crystal; case; method; V-O(ligand) coordination bond length [Å]; bond length from V to the ligand's OH [Å]; r(V-oxo) [Å]; d_min(V–OH2) [Å]; greatest vanadium–oxygen bond length to an aqua ligand [Å]
[VO(H₂O₂)(O₂)(H₂O)₃]⁺ in aqueous solution; "distorted pentagonal bipyramidal, singlet, ligand bound by 2 O and 1 OH, protonated at O and coordinated O; ligand, in any protonation state: peroxide"; B3LYP-D4/C-PCM with no outer waters; 1.836; 2.269; 1.577; 2.062; 2.222